At the DFT (PBE) level, rhombohedral Bi2MgNi2Ti (R3m) (-1% equibiaxial strain in (0001)) (remark: doubtful: the gap is so narrow that the bands may be crossed or inverted) shows a calculated E_g of 0.04 eV. According to r²SCAN+D3(BJ), orthorhombic Mo2ReS8Ta (Pmm2) has an E_form of -0.96 eV atom⁻¹. At the r²SCAN+D3(BJ) level, orthorhombic F2GeN2Si (Cmmm) (external pressure of 3 GPa) shows a calculated smallest valence-to-conduction band gap at the same k-point of 2.193 eV. At the DFT (PBE) level, trigonal Be2Hg2S3Se (P3m1) shows a single-crystal elastic constant C13 of 42.57 GPa, a single-crystal elastic constant C33 of 149.5 GPa, a single-crystal elastic constant C44 of 22.46 GPa, a Poisson's ratio (Hill) of 0.322, a polycrystalline P-wave velocity of 3.979 km s⁻¹ and an isotropic aggregate V_S of 2.040 km s⁻¹. According to DFT (PBEsol), orthorhombic Ba2Br3Fe4P3 (Amm2) (uniaxially strained by -1.5% along [100]) has a magnetic moment of 0.83 μB per atom. At the DFT-LDA level, trigonal ordered Si0.5Ge0.5 (P3m1) (strained +2.25% in shear between [1-100] and [0001]) (remark: doubtful: the gap is so narrow that the bands may be inverted) shows a hole effective mass (harmonic mean over directions) of 0.159 m₀. According to PBE+D3(BJ), SbGaAs2 (P3m1) has a calculated E_g of 0.00 eV. At the r²SCAN+rVV10 level, rhombohedral Li2O8Pd3S (R-3m) shows an E_form of -0.94 eV atom⁻¹.